Simulation summary

When a sheet of monoclinic W2MoS6 in Cm (1 layer thick) is calculated with rev-vdW-DF2, the calculated minimum direct band gap is 1.677 eV.